PBEsol predicts that the (100) surface of orthorhombic ZrTiO$_4$ in Pmma (7.8 Å thick film) has an electron affinity of 4.27 eV.